| crystal | space group | system | theory | ionization potential [eV] |
|---|---|---|---|---|
| SrLa2IrO6 | #14 | (010) slab, top layer O, then O and LaO, from the bulk band edges | hybrid DFT (HSE06) | 4.26 |